2×1-reconstructed Si(001), otherwise H-terminated, reaction SiH4(g) → SiH3* + H* (dissociative adsorption) at the two atoms of one dimer (bare Si and bare Si), surface cell area 2.36 nm²
functional: transition-state theory on rev-vdW-DF2//r2SCAN+rVV10
remark: r2SCAN+rVV10 missed its lab check on barriers
log10(rate/s⁻¹) per free site from the gas at 1 Torr, 400 °C: 2.3
log10(rate/s⁻¹) per free site from the gas at 1 Torr, 600 °C: 2.5
log10(rate/s⁻¹) per free site from the gas at 1 Torr, 800 °C: 2.6
log10(rate/s⁻¹) per free site from the gas at 1 Torr, 1000 °C: 2.8
common logarithm of the rate constant in s⁻¹ for the adsorbed reactant to cross the barrier at 400 °C: 9.9
common logarithm of the rate constant in s⁻¹ for the adsorbed reactant to cross the barrier at 600 °C: 10.3